DFT results

formula	symmetry	system	theory	D(E) averaged from about 0.2 eV below to about 0.2 eV above E<sub>F</sub> [states/eV per atom]
TaNbCN	Pmm2	-	rVV10	0.550
ordered PtGe<sub>0.5</sub>Si<sub>0.5</sub>	Pmc2<sub>1</sub>	strained +1.12% in shear between [001] and [100]	PBE	0.231
Pd1 Pt1 Si2	P2<sub>1</sub>	-	LDA	0.257
SrCaTa2O6	Imm2	-3.6% biaxial strain in the (001) plane	LAK	0.285